crystal  space group  method  remark  formation energy [eV per atom]
Au₂CuIn  P4/mmm, No. 123  PET-OMAD-S (machine-learned potential)  -  -0.1
LiBGeS₄  C2, No. 5  r²SCAN  -  -0.6
Hf₂CoNiSi₄  Pm, No. 6  SevenNet-l3i5 (machine-learned potential)  -  -0.6
LaRuPb  P4/nmm, No. 129  MS0  doubtful: it includes the strain energy of another functional's geometry  -0.4
Zn₂GeSiAs₄  I4̄2m, No. 121  GGA-PBEsol  -  -0.1
Y₂Au₃Si  Pmm2, No. 25  vdW-DF-C09  doubtful: it includes the strain energy of another functional's geometry  -0.8
K₂HfPoO₆  Fm3̄m, No. 225  r²SCAN  -  -2.1
Ti₄CdAu  Pmmn, No. 59  GAM  -  -0.1